First-principles data

A (11-20)-oriented surface of Ti2AlC (titanium aluminum carbide) (R3m) (7.6 Å film) was studied in r2SCAN, where its work function equals 3.06 eV.